[DFT-PBEsol] Ta in Im-3m, cubic, in uniaxial strain normal to (111), lateral lattice held (remark: past the first instability in r2SCAN): tensile Cauchy stress σ at a strain of 27% = 34.3 GPa, tensile Cauchy stress σ at a strain of 30% = 35.5 GPa, tensile Cauchy stress σ at a strain of 33% = 36.3 GPa, tensile Cauchy stress σ at a strain of 36% = 36.9 GPa, tensile Cauchy stress σ at a strain of 39% = 37.3 GPa, tensile Cauchy stress σ at a strain of 42% = 37.5 GPa
[DFT-r2SCAN] cerium oxide (CeO2) in Fm-3m, cubic, fluorite-type structure, in tension along [110], other stresses relaxed (remark: past the first instability in r2SCAN): tensile Cauchy stress σ at a strain of 30% = 18.9 GPa, tensile Cauchy stress σ at a strain of 32.5% = 18.8 GPa, tensile Cauchy stress σ at a strain of 35% = 18.4 GPa
[DFT-PBEsol] intermetallic NbAl3 in I4/mmm, tetragonal, D022 structure, in tension along [110], other stresses relaxed: tensile Cauchy stress σ at a strain of 15% = 24.5 GPa, tensile Cauchy stress σ at a strain of 17.5% = 25.5 GPa, tensile Cauchy stress σ at a strain of 20% = 25.8 GPa, tensile Cauchy stress σ at a strain of 22.5% = 25.0 GPa
[RPBE] Ge in Fd-3m, ordered alloy with Sn on 1 of 8 Ge sites, neutral Ge7Sn cell of symmetry P-43m, in tension along [111], other stresses relaxed: tensile Cauchy stress σ at a strain of 15% = 9.65 GPa, tensile Cauchy stress σ at a strain of 16.2% = 9.69 GPa, tensile Cauchy stress σ at a strain of 17.5% = 9.65 GPa, tensile Cauchy stress σ at a strain of 20% = 9.50 GPa, tensile Cauchy stress σ at a strain of 22.5% = 7.71 GPa
[DFT-PBEsol] C in Fd-3m, under a constant hydrostatic pressure of 8 GPa, in tension along [100], other stresses relaxed, stress and strain counted from the hydrostatic state: tensile Cauchy stress σ at a strain of 45% = 223.6 GPa
[DFT-r2SCAN] intermetallic RuAl in Pm-3m, cubic, in tension along [100], other stresses relaxed: tensile Cauchy stress σ at a strain of 15% = 25.6 GPa, tensile Cauchy stress σ at a strain of 16.4% = 26.5 GPa, tensile Cauchy stress σ at a strain of 17.5% = 25.9 GPa, tensile Cauchy stress σ at a strain of 18.1% = 25.2 GPa, tensile Cauchy stress σ at a strain of 18.8% = 24.3 GPa, tensile Cauchy stress σ at a strain of 20% = 22.8 GPa
[DFT-r2SCAN] Si3N4 in P63/m, β-Si3N4-type structure, in uniaxial strain normal to (0001), lateral lattice held: tensile Cauchy stress σ at a strain of 18% = 58.4 GPa, tensile Cauchy stress σ at a strain of 21% = 61.1 GPa, tensile Cauchy stress σ at a strain of 24% = 62.6 GPa, tensile Cauchy stress σ at a strain of 27% = 63.2 GPa, tensile Cauchy stress σ at a strain of 30% = 62.9 GPa, tensile Cauchy stress σ at a strain of 33% = 62.0 GPa
[RPBE] Mo in Im-3m, cubic, in tension along [211], other stresses relaxed: tensile Cauchy stress σ at a strain of 15% = 23.8 GPa, tensile Cauchy stress σ at a strain of 17.5% = 25.2 GPa, tensile Cauchy stress σ at a strain of 19.2% = 25.5 GPa, tensile Cauchy stress σ at a strain of 20% = 25.4 GPa, tensile Cauchy stress σ at a strain of 21.2% = 24.8 GPa, tensile Cauchy stress σ at a strain of 22.5% = 22.2 GPa
[DFT-r2SCAN] Al in Fm-3m, under a constant hydrostatic pressure of 4 GPa, in tension along [100], other stresses relaxed, stress and strain counted from the hydrostatic state: tensile Cauchy stress σ at a strain of 1% = 1.18 GPa, tensile Cauchy stress σ at a strain of 2.5% = 2.89 GPa, tensile Cauchy stress σ at a strain of 5% = 5.53 GPa, tensile Cauchy stress σ at a strain of 7.5% = 7.96 GPa, tensile Cauchy stress σ at a strain of 10% = 10.2 GPa, tensile Cauchy stress σ at a strain of 12.5% = 12.1 GPa
[RPBE] tantalum nitride (TaN) in P-6m2, hexagonal, WC-type structure, in tension along [10-10], other stresses relaxed: tensile Cauchy stress σ at a strain of 1% = 5.21 GPa, tensile Cauchy stress σ at a strain of 2.5% = 12.9 GPa, tensile Cauchy stress σ at a strain of 5% = 24.8 GPa, tensile Cauchy stress σ at a strain of 7.5% = 35.0 GPa, tensile Cauchy stress σ at a strain of 10% = 43.6 GPa, tensile Cauchy stress σ at a strain of 12.5% = 50.4 GPa
[RPBE] NiSi in Pnma, MnP-type structure, axes b < a < c, in tension along [001], other stresses relaxed (remark: not well converged with the k-mesh, so an early peak may not be real): tensile Cauchy stress σ at a strain of 14.4% = 13.3 GPa, tensile Cauchy stress σ at a strain of 15% = 13.3 GPa, tensile Cauchy stress σ at a strain of 15.6% = 13.1 GPa, tensile Cauchy stress σ at a strain of 16.2% = 12.8 GPa, tensile Cauchy stress σ at a strain of 17.5% = 10.3 GPa
[DFT-r2SCAN] gallium nitride (GaN) in P63mc, hexagonal, wurtzite structure, in tension along [10-11], other stresses relaxed: tensile Cauchy stress σ at a strain of 15% = 34.3 GPa, tensile Cauchy stress σ at a strain of 17.5% = 36.7 GPa, tensile Cauchy stress σ at a strain of 18.8% = 36.5 GPa
[DFT-PBEsol] cobalt silicide (CoSi2) in Fm-3m, cubic, fluorite-type structure, under a constant hydrostatic pressure of 4 GPa, in tension along [100], other stresses relaxed, stress and strain counted from the hydrostatic state (remark: past the first instability in r2SCAN): tensile Cauchy stress σ at a strain of 15% = 17.0 GPa, tensile Cauchy stress σ at a strain of 17.5% = 19.2 GPa, tensile Cauchy stress σ at a strain of 20% = 21.8 GPa, tensile Cauchy stress σ at a strain of 22.5% = 24.9 GPa, tensile Cauchy stress σ at a strain of 25% = 27.9 GPa, tensile Cauchy stress σ at a strain of 27.5% = 30.7 GPa
[RPBE] Ir in Fm-3m, in uniaxial strain normal to (110), lateral lattice held (remark: past the first instability in r2SCAN): tensile Cauchy stress σ at a strain of 12% = 38.7 GPa, tensile Cauchy stress σ at a strain of 15% = 40.4 GPa, tensile Cauchy stress σ at a strain of 18% = 40.2 GPa, tensile Cauchy stress σ at a strain of 21% = 39.0 GPa
[DFT-r2SCAN] Si in Fd-3m, cubic, under a constant hydrostatic pressure of 8 GPa, in tension along [111], other stresses relaxed, stress and strain counted from the hydrostatic state: tensile Cauchy stress σ at a strain of 15% = 26.8 GPa, tensile Cauchy stress σ at a strain of 17.5% = 28.7 GPa, tensile Cauchy stress σ at a strain of 20% = 29.7 GPa, tensile Cauchy stress σ at a strain of 22.5% = 29.8 GPa, tensile Cauchy stress σ at a strain of 25% = 29.2 GPa, tensile Cauchy stress σ at a strain of 27.5% = 28.4 GPa
[DFT-r2SCAN] Ru in P63/mmc, under a constant hydrostatic pressure of 8 GPa, in tension along [0001], other stresses relaxed, stress and strain counted from the hydrostatic state: tensile Cauchy stress σ at a strain of 1% = 6.23 GPa, tensile Cauchy stress σ at a strain of 2.5% = 15.1 GPa, tensile Cauchy stress σ at a strain of 5% = 28.3 GPa, tensile Cauchy stress σ at a strain of 7.5% = 39.3 GPa